* Cr/Pt(100) (single adatom): RPBE (remark: the same calculation in r2SCAN+rVV10 missed its lab check on metal adatoms) adsorption energy from the free atom (negative if bound) -3.820 eV
* CH$_3$CH$_2$OH on the (110) surface of molybdenum precovered with 4.5 N(CH$_3$)$_2$ species per nm², cell cross-section 1.12 nm^2: RPBE//rev-vdW-DF2 (remark: the same calculation in rev-vdW-DF2 missed its lab check on clean surfaces; the layer rearranges into a higher form than its reference, and a lower one may exist) adsorption energy (negative if bound) 0.52 eV
* amorphous In$_2$O$_3$ (a-In$_2$O$_3$), In atom (with a share of the trapped electrons; neighbours O at 2.21, 2.23, 2.26, 2.26 and 2.53 Å; nearest metal In at 3.12 Å; 1.76 Å from the defect) at an O vacancy (charge 0; the missing O was bonded to 4 In; nearest metals In at 1.8 Å, In at 1.9 Å, In at 2.2 Å, In at 2.9 Å and In at 3.5 Å): r²SCAN (remark: a learned potential made the glass; it may ionize in a larger cell) gain of s electrons in the atom's sphere (relative to the same atom without the defect) 0.10
* gas-phase reaction Co(Me-amd)2 → Co(Me-amd)(CH3) + CH3NCNCH3, Me-amd: N,N'-dimethylacetamidinate: transition-state theory on ωB97M-V//PBE0-D3(BJ) with Lindemann falloff (remark: this method missed its lab check on main-group rates; a ground state's spin is unsure; a bond opens before this saddle, over an unknown barrier) log10 of an upper bound on the rate constant in s⁻¹ (300 °C, in 100 Pa of N2) -7.5
* monoclinic HfO2 in P21/c, N on O's site next to a vacancy of O, on the O site with 4 Hf neighbours at a mean 2.20 Å and the O site with 3 Hf neighbours at a mean 2.08 Å, net spin 1 μB at charge +2 and 0 μB at charge +1, in a metastable form at charge +2: HSE (remark: one charge is never the lowest (negative U); the host also self-traps holes; such energies were too low in their lab check) vertical photoionization energy (hole release from charge +2) 2.11 eV
* hydroxylated α-cristobalite SiO$_2$(101) (single silanols, 4.9 OH/nm²), band of the Si-O stretch of O bonded to Hf and Si (mixed with the Hf-O stretch of O bonded to Hf and Si; one mode per cell) at the reacting site after the step O-Hf(C5H5)2Cl* + H2O → O-Hf(C5H5)2(OH)* + HCl (earlier: HfCp2Cl2 binds at O-H and loses Cl as HCl), supercell cross-section 1.6 nm²: rev-vdW-DF2 (remark: not checked against measurements; the product may have lower forms) infrared intensity (per cell, field normal to the surface) 360 km/mol
* bare p(2×2)-reconstructed Si$_{0.5}$Ge$_{0.5}$(100) surface with buckled dimers, one impact of a neutral 15 eV Ar atom, normal incidence, impact line 0.80 Å from a top Ge atom and 1.81 Å from another Ge atom 1.5 Å below the top, slab at 0 K: r2SCAN molecular dynamics (remark: one trajectory, not a mean) greatest depth of the Ar (below the host's highest atom, negative above it) -0.51 Å, closest approach of the projectile to any Ge atom 1.73 Å, closest approach of the projectile to any Si atom 2.12 Å, greatest recoil energy of any of the slab's Si atoms 1.64 eV, greatest recoil energy of any of the slab's Ge atoms 7.73 eV
* GaSb-I, vanadium substituting for Ga, minimum-energy configuration at every charge state: HSE (remark: not checked against measurements) relaxation volume (charge -1, Fermi level at the valence band top) 5.3 Å³, relaxation volume (charge -1, Fermi level at the conduction band bottom) -19.2 Å³, slope of the formation energy with tensile biaxial strain in the (001) plane (charge -1, Fermi level at the valence band top) -20 meV/%, slope of the formation energy with tensile strain under uniaxial stress along [110] (charge -1, Fermi level at the valence band top, minimum over orientations) -24 meV/%, slope of the formation energy with tensile strain under uniaxial stress along [110] (charge -1, Fermi level at the valence band top, maximum over orientations) 4 meV/%